Simulation summary

beta-silicon nitride [P6_3/m], complex of substitutional C on the N site and O in an interstitial position, charge 0, spin 1/2, on the N site with 3 Si at a mean 1.74 Å, about Cs symmetry, nucleus: N with 3 Si at 1.73 to 1.75 Å, 3.38 Å from the atom with the most spin, mean of 2 alike / PBEsol on HSE06 geometries / isotropic ¹⁴N hyperfine coupling a 5.38 MHz / axial ¹⁴N hyperfine coupling b (A∥ = a + 2b) 1.19 MHz / quadrupole coupling eQVzz/h of ¹⁴N -2.25 MHz / net spin on the atom (in its Voronoi cell) 0.022 electrons